We ran r2SCAN-D4/SMD//B3LYP-D4 on the aqueous cleavage of the Si-Si bond of Si(OH)3-Si(OH)3 (a cluster model of silicon) by F⁻ (3 further explicit waters, etchant at 1 mol/L, associative path) (remark: this method missed its lab check) and found that its ΔG(separated reactants → reactant complex) at 25 °C is -12.0 kJ/mol, its Gibbs free energy of the first transition state (Si-F bond formation) relative to the separated reactants at 25 °C is 21.3 kJ/mol, its relative Gibbs energy of intermediate 1 (adduct, 25 °C, separated reactants = 0) is 14.0 kJ/mol, its Gibbs free energy of TS2 (Si–Si bond cleavage) relative to the separated reactants at 25 °C is 65.0 kJ/mol, its ΔG of the second intermediate vs. separated reactants (bond broken, new group bound to the center, 25 °C) is 35.1 kJ/mol and its ΔGPC relative to isolated reactants (T = 25 °C) is -129.3 kJ/mol.

When the cleavage of the Si–N bond by aqueous HF2⁻ in the SiF3-N(CH3)SiH3 cluster model of SiCN (3 additional explicit H₂O, etchant at 1 mol L⁻¹, associative reaction path) is calculated with LC-ωPBE-D3(BJ)/SMD//B3LYP-D4 (remark: this method missed its lab check), the ΔG(separated reactants → reactant complex) at 25 °C is 30.2 kJ/mol, the Gibbs free energy of the first transition state (Si-F bond formation) relative to the separated reactants at 25 °C is 37.8 kJ/mol, the relative Gibbs energy of intermediate 1 (adduct, 25 °C, separated reactants = 0) is -7.0 kJ/mol, the TS2 free energy referenced to the free reactants (H-transfer step, T = 25 °C) is 1.2 kJ/mol, the ΔG of the second intermediate vs. separated reactants (adduct, 25 °C) is -23.7 kJ/mol and the ΔG(isolated reactants → TS3) at 25 °C with the Si-O bond forming in TS3 is -10.8 kJ/mol.

When the aqueous cleavage of the Si-O bond of Si(OH)2-O in the ring Si(OH)2O(SiH2O)3 (a cluster model of SiO2) by HO2⁻ (keeping its O-O bond) (3 additional explicit H₂O, etchant at 1 mol L⁻¹, associative reaction path) is calculated with PBE0-D3(BJ)/SMD//B3LYP-D4 (remark: this method missed its lab check), the ΔG(separated reactants → reactant complex) at 25 °C is -20.5 kJ/mol, the Gibbs free energy of the first transition state (Si-O bond formation) relative to the separated reactants at 25 °C is 29.7 kJ/mol, the free energy of the adduct intermediate relative to the isolated reactants at 25 °C is 9.0 kJ/mol, the free energy of the second transition state (Si–O bond breaking) relative to the isolated reactants at 25 °C is 42.1 kJ/mol and the ΔGPC relative to isolated reactants (T = 25 °C) is -6.1 kJ/mol.

When the aqueous cleavage of the Ga-O bond of Ga(OH)2(H2O)-OSn(OH)3 (a cluster model of an oxide of In, Ga, Zn or Sn, such as IGZO or ITO) by water (hydrolysis in pure water, 3 additional explicit water molecules) is calculated with PBE0-D3(BJ)/SMD//B3LYP-D4 (remark: this method missed its lab check; includes the metal's uptake of water; the metal may hold too few waters; forms with a further bridge, which can be much lower, were left out), the ΔG(separated reactants → reactant complex) at 25 °C is -58.9 kJ/mol, the free energy barrier to Ga–O bond breaking measured from the isolated reactants at 25 °C is -29.1 kJ/mol and the ΔGPC relative to isolated reactants (T = 25 °C) is -50.3 kJ/mol.

We ran DLPNO-CCSD(T)/CBS//B3LYP-D4 plus ωB97M-V/SMD solvation on the aqueous cleavage of the Si-Cl bond of Si(OSiH3)(OH)2-Cl (a cluster model of SiO2 with leftover Cl) by HF (3 additional explicit H₂O, etchant at 1 mol L⁻¹, associative reaction path) (remark: this method missed its lab check) and found that its ΔG(separated reactants → reactant complex) at 25 °C is 20.3 kJ/mol.

We ran PBE0-D3(BJ)/SMD//B3LYP-D4 on silicon nitride Si-N scission by HF2⁻ with NH4⁺ (aqueous, cluster model Si(NHSiH3)(OH)2-NHSiH3) (reactants plus 3 explicit H2O, preformed etchant complex conc. 1 M, associative mechanism) (remark: this method missed its lab check) and found that its ΔG(separated reactants → reactant complex) at 25 °C is 12.1 kJ/mol, its Gibbs free energy of the first transition state (Si-F bond formation) relative to the separated reactants at 25 °C is 50.9 kJ/mol, its relative Gibbs energy of intermediate 1 (adduct, 25 °C, separated reactants = 0) is 34.2 kJ/mol, its TS2 free energy referenced to the free reactants (H-transfer step, T = 25 °C) is 43.0 kJ/mol, its ΔG of the second intermediate vs. separated reactants (adduct, 25 °C) is 2.7 kJ/mol and its G(TS3, Si-N breaking) − ΣG(isolated reactants) at 25 °C is 12.2 kJ/mol.

When the Ge–H bond of GeH(SiH3)2–H, a SiGe cluster model, cleaved by F⁻ with NH4⁺ in water (with 3 extra waters treated explicitly, 1 mol L⁻¹ preassembled etchant, direct pathway involving no adduct) is calculated with ωB97M-V/SMD//B3LYP-D4 (remark: this method missed its lab check), the ΔG(separated reactants → reactant complex) at 25 °C is 31.9 kJ/mol, the Gibbs energy of the transition state relative to the separated reactants (Ge-F forms, Ge-N forms, Ge-H breaks and H transfer, 25 °C) is 147.0 kJ/mol and the ΔGPC relative to isolated reactants (T = 25 °C) is 53.8 kJ/mol.

We ran PBE0-D3(BJ)/SMD//B3LYP-D4 on the aqueous cleavage of the Si-O bond of Si(CH2NH2)(OH)2-OSiH3 (a cluster model of a low-k film or a silane's monolayer) by water (associative route in pure H₂O, 3 explicit waters in addition to the reactants) (remark: this method missed its lab check) and found that its ΔG(separated reactants → reactant complex) at 25 °C is -9.4 kJ/mol, its Gibbs free energy of the first transition state (Si-O bond formation and H transfer) relative to the separated reactants at 25 °C is 44.4 kJ/mol, its free energy of the adduct intermediate relative to the isolated reactants at 25 °C is 11.0 kJ/mol, its free energy of the second transition state (Si–O bond breaking) relative to the isolated reactants at 25 °C is 34.7 kJ/mol and its ΔGPC relative to isolated reactants (T = 25 °C) is -9.3 kJ/mol.

We ran r2SCAN-D4/SMD//B3LYP-D4 on the wet-etch step in which HF in water breaks the Ge-O bond of the GeO2 cluster model Ge(OH)3-OGe(OH)3 (A-type (associative) path, +1 explicit H2O, 1 M etchant) (remark: this method missed its lab check) and found that its ΔG(separated reactants → reactant complex) at 25 °C is 4.8 kJ/mol, its Gibbs free energy of the first transition state (Ge-F bond formation and H transfer) relative to the separated reactants at 25 °C is 24.7 kJ/mol, its relative Gibbs energy of intermediate 1 (adduct, 25 °C, separated reactants = 0) is 11.8 kJ/mol, its ΔG of the second intermediate vs. separated reactants (adduct, 25 °C) is -0.6 kJ/mol, its relative free energy of TS3 (2 H transfers, 25 °C, isolated reactants = 0) is 20.1 kJ/mol and its ΔG(INT3, adduct) vs. separated reactants at 25 °C is 4.3 kJ/mol.

When the cleavage of the Sc–N bond by aqueous OH⁻ in the ScCl2(H2O)-NHSc(OH)2(H2O) cluster model of ScN (hydrolysis reaction, 3 additional explicit waters, etchant concentration 1 mol/L) is calculated with LC-ωPBE-D3(BJ)/SMD//B3LYP-D4 (remark: this method missed its lab check; includes the metal's uptake of water; the metal may hold too few waters; forms with a further bridge, which can be much lower, were left out), the ΔG(separated reactants → reactant complex) at 25 °C is -115.1 kJ/mol, the free-energy level of the transition state relative to the separated reactants, Sc-N bond scission with H transfer, 25 °C is -60.8 kJ/mol and the ΔGPC relative to isolated reactants (T = 25 °C) is -171.9 kJ/mol.

When the aqueous oxidation of the Si-H bond of SiF3-H by peracetic acid with HF (3 further explicit waters, etchant at 1 mol/L, its parts already together, multistep oxidation) is calculated with ωB97M-V/C-PCM//B3LYP-D4 (remark: this method missed its lab check), the ΔG(separated reactants → reactant complex) at 25 °C is 23.6 kJ/mol, the free energy of activation from the separated reactants to the first transition state at 25 °C (Si–O bond formation with 3 hydrogen transfers) is 33.1 kJ/mol, the relative Gibbs energy of intermediate 1 (adduct, 25 °C, separated reactants = 0) is 39.0 kJ/mol, the free energy of the Si–F bond-forming/H-transfer transition state TS2 at 25 °C relative to the reactants at infinite separation is 61.6 kJ/mol, the ΔG of the second intermediate vs. separated reactants (adduct, 25 °C) is 56.5 kJ/mol and the Gibbs energy of the third transition state relative to the separated reactants (H-O forms, Si-H breaks and O-O breaks, 25 °C) is 86.8 kJ/mol.

We ran DLPNO-CCSD(T)/CBS//B3LYP-D4 plus ωB97M-V/SMD solvation on the neutral hydrolysis of the B–O bond of the borosilicate glass model cluster B(OH)2–OSi(OH)3 in water (without additional explicit water molecules, etchant 1 mol L⁻¹, direct path (no adduct)) (remark: this method missed its lab check) and found that its ΔG(separated reactants → reactant complex) at 25 °C is 10.5 kJ/mol, its ΔG(TS) relative to separated reactants (B–O formation, B–O scission, H transfer, 25 °C) is 149.3 kJ/mol and its ΔGPC relative to isolated reactants (T = 25 °C) is 9.0 kJ/mol.

We ran ωB97M-V/SMD//B3LYP-D4 on Si–N bond rupture upon HF attack on the silicon nitride model compound Si(OH)3-NHSiH3 in aqueous media (A-type (associative) path, +1 explicit H2O, 1 M etchant) (remark: this method missed its lab check) and found that its ΔG(separated reactants → reactant complex) at 25 °C is 23.3 kJ/mol, its Gibbs free energy of the first transition state (Si-F bond formation) relative to the separated reactants at 25 °C is 61.7 kJ/mol, its free energy of the adduct intermediate relative to the isolated reactants at 25 °C is -18.3 kJ/mol, its free energy of the second transition state (Si–N bond breaking) relative to the isolated reactants at 25 °C is -14.3 kJ/mol and its ΔGPC relative to isolated reactants (T = 25 °C) is -36.1 kJ/mol.

When HF2⁻-induced Si–C bond scission in Si(OH)3–CH3 (low-k OSG cluster model) in aqueous solution (2 additional explicit H₂O, etchant at 1 mol L⁻¹, associative reaction path) is calculated with ωB97M-V/SMD//B3LYP-D4 (remark: this method missed its lab check), the ΔG(separated reactants → reactant complex) at 25 °C is 6.0 kJ/mol, the Gibbs free energy of the first transition state (Si-F bond formation) relative to the separated reactants at 25 °C is 53.9 kJ/mol, the free energy of the adduct intermediate relative to the isolated reactants at 25 °C is 42.7 kJ/mol, the ΔG of TS2 vs. separated reactants (Si–C cleavage + H transfer, 25 °C) is 149.6 kJ/mol and the ΔGPC relative to isolated reactants (T = 25 °C) is -90.9 kJ/mol.

We ran ωB97M-V/SMD//B3LYP-D4 on aqueous-phase Ge–O bond scission in the cluster model Ge(GeH3)(OH)2–OGeH3 of native GeOx, etchant HF2⁻ (3 additional explicit H₂O, etchant at 1 mol L⁻¹, associative reaction path) (remark: this method missed its lab check) and found that its ΔG(separated reactants → reactant complex) at 25 °C is 13.5 kJ/mol, its Gibbs free energy of the first transition state (Ge-F bond formation) relative to the separated reactants at 25 °C is 36.9 kJ/mol, its free energy of the adduct intermediate relative to the isolated reactants at 25 °C is 28.9 kJ/mol, its relative Gibbs energy of TS2 (Ge-O cleavage and H transfer, 25 °C, separated reactants = 0) is 41.0 kJ/mol and its ΔGPC relative to isolated reactants (T = 25 °C) is 25.3 kJ/mol.

We ran PBE0-D3(BJ)/SMD//B3LYP-D4 on the Si-Si cleavage reaction between F⁻(aq) and the Si(SiH3)F2-SiH3 cluster model of silicon (A-type (associative) path, +1 explicit H2O, 1 M etchant) (remark: this method missed its lab check; with so few waters the separated reactants lie too high, so the etchant seems too reactive) and found that its ΔG(separated reactants → reactant complex) at 25 °C is 28.4 kJ/mol, its relative Gibbs energy of intermediate 1 (adduct, 25 °C, separated reactants = 0) is -47.5 kJ/mol, its ΔG of the second intermediate vs. separated reactants (bond broken, new group bound to the center, 25 °C) is 14.3 kJ/mol and its ΔGPC relative to isolated reactants (T = 25 °C) is -139.6 kJ/mol.